Compound & Space group & System & Theory & Remark & Result & experiment \\
\hline
orthorhombic Zr-Al compound Zr$_{2}$Al$_{3}$ & #43 & - & r2SCAN+rVV10 & - & bulk modulus 117 GPa & - \\
triclinic silver gallium vanadium oxide (AgGaV$_{2}$O$_{7}$) & #2 & - & r2SCAN+U & - & formation energy -2.0 eV per atom & - \\
hexagonal Sc-Ni-Al compound ScNiAl & #189 & (11-21) surface plane, spin polarization neglected & r2SCAN & - & surface energy 1.6 J/m² & - \\
orthorhombic copper ruthenium oxide (CuRuO$_{4}$) & #30 & - & r2SCAN & the crystal is unstable & energy to give off O2 -1.21 eV per molecule & - \\
SmFe4Co & P-6m2 & (11-20) surface & r2SCAN & - & surface energy 1.9 J/m² & - \\
CaYb2O4 & Pnma & - & r2SCAN, with faces that a learned potential relaxed and DFT didn't & - & formation energy of a 5 nm particle, from slabs that a learned potential relaxed and DFT didn't -3.216 eV per atom & - \\
CuAuInGaSe4 & I-4 & (102) surface & r2SCAN+rVV10 & - & surface energy 0.5 J/m² & - \\
triclinic AuCa$_{35}$N$_{12}$Te$_{18}$ & #1 & (2-10) surface plane & r2SCAN+rVV10 & - & surface energy 0.7 J/m² & - \\
hexagonal sodium magnesium oxide (Na$_{6}$MgO$_{4}$) & #186 & - & r2SCAN & - & bulk modulus 58 GPa & - \\
triclinic lutetium yttrium bismuth oxide (LuY$_{17}$Bi$_{6}$O$_{36}$) & #1 & (120) surface plane & r2SCAN & may be polar & surface energy 1.1 J/m² & - \\
YCo3B2 & P6/mmm & - & r2SCAN & - & largest atomic moment 0.62 μB; magnetisation 0.00 T; size of the spin polarisation at Fermi level 0.00 %; lead of parallel spins over the best other order -16 meV per magnetic atom & - \\
orthorhombic aluminum tin oxide (Al$_{2}$SnO$_{4}$) & #40 & C$_\text{i}$ & the study of a defect (r2SCAN, against HSE06's band edges) & - & defect's formation energy in mid-gap, under the growth that favours it 5.43 eV; interstitial's formation energy in mid-gap, from its element 5.43 eV & - \\
monoclinic thulium magnesium titanium oxide (Tm$_{2}$MgTiO$_{6}$) & #14 & - & r2SCAN & - & formation energy -3.6 eV per atom & - \\
hexagonal gallium selenide (GaSe) & #187 & - & r2SCAN+rVV10 & - & shear modulus 20 GPa; Young's modulus 49 GPa & - \\
monoclinic thallium tin sulfide (Tl$_{2}$Sn$_{2}$S$_{5}$) & #15 & - & r2SCAN+rVV10 & - & shear modulus 15 GPa; Young's modulus 40 GPa & - \\
cubic Cr-Ir compound CrIr$_{7}$ & #225 & - & r2SCAN & - & bulk modulus 345 GPa & - \\
Sn8Ge15ReO48 & P1 & - & r2SCAN & the magnetic order is undecided & largest atomic moment 0.44 μB; magnetisation 0.01 T; lead of parallel spins over the best other order 0.0 meV per magnetic atom & - \\
Dy3Ag6Sn5 & Immm & - & r2SCAN+rVV10 & 4f levels left out & calculated band gap 0.0 eV & - \\
monoclinic magnesium hafnium nitride (MgHf$_{3}$N$_{4}$) & #12 & - & r2SCAN & - & calculated band gap 0.0 eV & - \\
K5CuO2S & P4/mmm & - & r2SCAN+rVV10 & - & volume 26 Å³ per atom & - \\
monoclinic indium hafnium nitride (InHf$_{6}$N$_{3}$) & #11 & - & r2SCAN & - & volume 16 Å³ per atom & - \\
m-ZrO$_{2}$ & - & - & evGW0 & - & calculated band gap 5.8 eV & band gap = 5.83 eV (monoclinic, direct) \\
chalcopyrite CuTlS$_{2}$ & - & - & r2SCAN & - & shear modulus 23 GPa; Young's modulus 62 GPa & - \\
CoPd8 & I4/mmm & - & r2SCAN & - & largest atomic moment 2.36 μB; magnetisation 0.42 T; size of the spin polarisation at Fermi level 48 %; lead of parallel spins over the best other order 63 meV per magnetic atom & - \\
orthorhombic hafnium copper silicide (Hf$_{3}$Cu$_{4}$Si$_{4}$) & #71 & (121) surface plane, slab: large & the study of adsorption in BEEF-vdW (on RPBE's structures) & - & spread of the adsorption energy of H over BEEF-vdW's ensemble 0.06 eV & - \\
hexagonal barium silver telluride (BaAg$_{3}$Te$_{3}$) & #176 & (21-30) surface plane & the study of adsorption in HSE06+D4 (starting from r2SCAN's structures) & - & adsorption energy of CO by HSE06+D4 -0.40 eV & - \\
monoclinic Bi$_{3}$TeS$_{6}$ & #11 & (30-1) surface plane & r2SCAN+rVV10 & - & surface energy 0.4 J/m² & - \\
tetragonal Hf$_{3}$GeO$_{8}$ & #121 & - & r2SCAN & - & energy of a vacancy of O in a face 3.46 eV & - \\
tetragonal Li$_{2}$KBN$_{2}$ & #139 & - & r2SCAN & - & density 2.18 g/cm³; energy above competing phases -33 meV/atom; cohesive energy 4.16 eV/atom & - \\
rhombohedral barium molybdenum oxide (Ba$_{3}$Mo$_{2}$O$_{9}$) & #167 & - & the study of doping limits (r2SCAN, against HSE06's band edges) & - & p-type doping limit above the valence-band top 1.40 eV; n-type doping limit below the conduction-band bottom -0.31 eV & - \\
BaHoAgS3 & C2/m & - & HSE06+D3 & 4f moments left out & magnetic moment 0.0 μB per atom & - \\
Ga16Mo7O42(SO6) & Fmmm & - & r2SCANh & - & calculated band gap 1.7 eV & - \\